Calculated properties

Q: What does r2SCAN meta-GGA give for interstitial Co in Ni2Si in Pnma?
A: The volume occupied by a single inserted Co atom is 17.4 Å^3 and the Co-induced change in net cell magnetic moment (one atom added) is 0.77 Bohr magnetons.

Q: What does r2SCAN meta-GGA give for an interstitial Co atom in NiCu3 in Pm-3m?
A: The volume occupied by a single inserted Co atom is 22.3 Å^3 and the Co-induced change in net cell magnetic moment (one atom added) is 2.91 Bohr magnetons.

Task: estimate the r2SCAN meta-GGA result for interstitial Co in inverse spinel Zn2SnO4 in Imma.
Answer: volume occupied by a single inserted Co atom 18.2 Å^3 and Co-induced change in net cell magnetic moment (one atom added) 2.06 Bohr magnetons

Q: What does r2SCAN meta-GGA give for a Co self-interstitial in Co3Pt5 in Cmmm?
A: The volume occupied by a single inserted Co atom is 12.3 Å^3 and the Co-induced change in net cell magnetic moment (one atom added) is 3.54 Bohr magnetons.